Simulation summary

At the DFT (PBE) level, Pd₂AgCu [Fm3̄m] shows a Fermi-surface average of vF of 3.155 10⁵ m/s.
At the DFT-LDA level, TiMoN2 [P-3m1] (+1% biaxial strain in the (0001) plane) shows a Fermi-surface average of vF of 3.418 10⁵ m/s, a strain energy Es of 4.077 meV per atom and an average of the two in-plane principal stresses (tension taken as positive) of 6.791 GPa.
At the DFT (PBE) level, CoCuSnBi [P3m1] (fixed AuCuSnBi cell) (remark: doubtful) shows a Fermi-surface average of vF of 3.651 10⁵ m/s.
At the DFT (PBE) level, molybdenum monocarbide [P6₃/mmc] (remark: doubtful) shows a Fermi-surface average of vF of 3.589 10⁵ m/s.